First-principles data

hexagonal CdSe; PBE; hole mass (harmonic mean over directions): 0.178 m_e; vs experiment: hole mass 0.6 m_e
CdZn2S2Se (P3m1), -2.4% biaxial strain in the (0001) plane; mBJ; hole mass (harmonic mean over directions): 0.547 m_e
CdZnGa4O8 (F-43m, #216), uniaxially strained by +1.2% along [110]; PBEsol (remark: doubtful); hole mass (harmonic mean over directions): 1.914 m_e
In2AlN3 (Cmc2_1, #36), -2.4% biaxial strain in (100), no Poisson relaxation; revPBE+D3(BJ); hole mass (harmonic mean over directions): 0.438 m_e; energy relative to the unstrained cell: 17.31 meV/atom; mean in-plane stress, positive in tension: -8.786 GPa
ZrTi3O8 (Cm); PBEsol (remark: doubtful); hole mass (harmonic mean over directions): 4.445 m_e
Mg2GeSiO6 (R3, #146); PBEsol; hole mass (harmonic mean over directions): 2.112 m_e
MoCrO6 (Amm2, #38), ε_biax = +3.6% in the (001) plane; r2SCAN; hole mass (harmonic mean over directions): 1.556 m_e
Rb5Cl3Br2 (Immm, #71); PBEsol (remark: doubtful); hole mass (harmonic mean over directions): 1.899 m_e
Ga5Al3Se6S2 (P3m1, #156), ε_biax = +2% in the (0001) plane; PBE+D3(BJ); hole mass (harmonic mean over directions): 0.285 m_e; energy relative to the unstrained cell: 6.179 meV/atom; mean in-plane stress, positive in tension: 2.169 GPa
Mg3Be3Zn2S8 (C2/m, #12); r2SCAN; hole mass (harmonic mean over directions): 0.734 m_e
GaScN2 (P3m1); vdW-DF2; hole mass (harmonic mean over directions): 0.671 m_e
1T-HfS2, uniaxially strained by +1% along [1-100]; LDA; hole mass (harmonic mean over directions): 0.624 m_e
Ge2STe (Cm, #8), ε_biax = -1% in the (100) plane; PBE (remark: doubtful); hole mass (harmonic mean over directions): 0.086 m_e
LaYO3 (C2/m, #12); PBEsol; hole mass (harmonic mean over directions): 1.918 m_e
Mo2Se3Te (P3m1), +0.5% uniaxial strain along [11-20]; vdW-DF-C09; hole mass (harmonic mean over directions): 1.108 m_e
W2Se3S (Cm, #8), ε_biax = +3% in the (100) plane; PBE+D3(BJ); hole mass (harmonic mean over directions): 0.653 m_e; energy relative to the unstrained cell: 24.68 meV/atom; mean in-plane stress, positive in tension: 6.619 GPa
MoSeS (P-3m1, #164), +1.6% biaxial strain in (0001), no Poisson relaxation; rev-vdW-DF2; hole mass (harmonic mean over directions): 0.819 m_e; energy relative to the unstrained cell: 6.883 meV/atom; mean in-plane stress, positive in tension: 3.711 GPa
ZrSi2O6 (C2, #5); PBE; hole mass (harmonic mean over directions): 4.273 m_e
CaHfO2F2 (R3m, #160); PBEsol (remark: doubtful); hole mass (harmonic mean over directions): 6.957 m_e
hexagonal GaN, ε_biax = +1% in the (0001) plane; PBE; hole mass (harmonic mean over directions): 0.358 m_e; energy relative to the unstrained cell: 2.854 meV/atom; mean in-plane stress, positive in tension: 3.849 GPa; vs experiment: unstrained GaN (hexagonal, P63mc): hole mass 0.8 m_e (300 K)
half-Heusler TiNiSi; WC; hole mass (harmonic mean over directions): 1.155 m_e
Al3SbP2 (Cc, #9); LDA (remark: doubtful); hole mass (harmonic mean over directions): 0.320 m_e
CdZnGe2O6 (R3, #146), fixed CdZnHf2O6 cell; WC (remark: doubtful); hole mass (harmonic mean over directions): 2.920 m_e
Ta3NbO10 (Pmm2, #25), uniaxially strained by +3% along [001]; r2SCAN; hole mass (harmonic mean over directions): 1.855 m_e; energy relative to the unstrained cell: 9.902 meV/atom; uniaxial stress, positive in tension: 8.257 GPa
NaBiHf2O6 (R3); r2SCAN; hole mass (harmonic mean over directions): 2.891 m_e
KMoS2 (P-1, #2), uniaxially strained by +2% along [100]; PBE (remark: doubtful); hole mass (harmonic mean over directions): 2.347 m_e
InScO3 (P3m1, #156), ε_biax = +1.2% in the (11-20) plane; GLLB-SC (remark: doubtful); hole mass (harmonic mean over directions): 1.488 m_e
Mg3Al2S6 (R3); PBE; hole mass (harmonic mean over directions): 2.078 m_e
Zr4HfO10 (Immm, #71), under an applied pressure of 12 GPa; r2SCAN (remark: doubtful); hole mass (harmonic mean over directions): 0.704 m_e
β-Li3Sb; GLLB-SC; hole mass (harmonic mean over directions): 0.317 m_e
BaPb2Sn3O9 (P4/mmm, #123); SCAN (remark: doubtful); hole mass (harmonic mean over directions): 1.478 m_e
Ba2ZrPbO6 (P4/mmm, #123), ε_biax = -1.2% in the (001) plane; PBEsol (remark: doubtful); hole mass (harmonic mean over directions): 0.564 m_e